{"compound": "Hf1 Nb5", "space_group": "C2/m, #12", "system": "at the lattice parameters of TiNb₅", "method": "r2SCAN meta-GGA", "remark": "without LO-TO splitting", "highest-frequency Γ mode without LO–TO splitting [cm^-1]": 200}
{"compound": "Au1 F1 Ra1 Se1", "space_group": "P4/nmm, #129", "system": "under biaxial strain of -1.5% in the (110) plane, other dimensions fixed", "method": "PET-MAD-S 1.6 (machine-learned potential)", "remark": "without LO-TO splitting", "highest-frequency Γ mode without LO–TO splitting [cm^-1]": 232}
{"compound": "Cu3 Rb1 Se1 Te1", "space_group": "P3m1, #156", "method": "DFT (PBEsol)", "remark": "without LO-TO splitting", "highest-frequency Γ mode without LO–TO splitting [cm^-1]": 321}
{"compound": "CsNaHgS2", "space_group": "I-4m2", "method": "vdW-DF-C09", "remark": "without LO-TO splitting", "highest-frequency Γ mode without LO–TO splitting [cm^-1]": 282}
{"compound": "Ag2 Ca1 Sn1", "space_group": "Fm-3m, #225", "method": "r2SCAN meta-GGA", "remark": "without LO-TO splitting", "highest-frequency Γ mode without LO–TO splitting [cm^-1]": 194}
{"compound": "Ga1 In1 Na2 S4", "space_group": "I-4, #82", "method": "DFT (PBEsol)", "remark": "without LO-TO splitting", "highest-frequency Γ mode without LO–TO splitting [cm^-1]": 353}
{"compound": "Al1 Ni7", "space_group": "I4/mmm, #139", "system": "biaxially strained by -0.75% in the (100) plane", "method": "r2SCAN meta-GGA", "remark": "without LO-TO splitting", "highest-frequency Γ mode without LO–TO splitting [cm^-1]": 346}
{"compound": "ZrNb3C3", "space_group": "R3m", "system": "at 4.5 GPa", "method": "DFT (PBEsol)", "remark": "without LO-TO splitting", "highest-frequency Γ mode without LO–TO splitting [cm^-1]": 683}